First-principles data

When CsAcSe2 (#194) (+1.6% biaxial strain in the (11-20) plane) is calculated with optB86b-vdW, the E(ε) − E(0) is 3.331 meV/atom and the half-trace of the in-plane stress tensor (compression negative) is 0.898 GPa.
When Cu2O (Pn-3m) (+3% biaxial strain in the (111) plane) is calculated with SCAN+rVV10, the E(ε) − E(0) is 3.140 meV/atom and the half-trace of the in-plane stress tensor (compression negative) is 1.555 GPa.
When aluminum antimonide (AlSb) (#194) (-2% biaxial strain in the (0001) plane) is calculated with HSE06 (remark: doubtful), the E(ε) − E(0) is 7.931 meV/atom.
We ran r²SCAN+D3(BJ)-ATM on MgAgCl3 (#148) (+3% biaxial strain in the (0001) plane) (remark: doubtful: the cell's symmetry or starting geometry may have kept it from a lower structure) and found that its E(ε) − E(0) is 9.319 meV/atom and its half-trace of the in-plane stress tensor (compression negative) is 1.307 GPa.